Simulation summary

Compound & Space group & Functional & Result \\
\hline
monoclinic Al$_6$Pd$_3$Fe$_2$Li & C2/m, #12 & r2SCAN meta-GGA & net spin moment 0.00 μB per atom \\
In2AlAsP2 & P21 & r2SCAN+rVV10 & formation enthalpy -0.46 eV per atom \\
monoclinic SnAlInO$_4$ & C2/m, #12 & r2SCAN+rVV10 & volume per atom 13.9 Å³ per atom \\
CaVO2 & R-3m & r2SCAN meta-GGA & energy gain ΔE of the spin-spiral (SS) state vs. the lowest collinear state 4.1 meV per magnetic atom; spin-spiral twist rate q 369 ° per nm; spin-spiral period 10 Å; angle away from parallel or antiparallel alignment for the spiral's nearest rotating spins 61 ° \\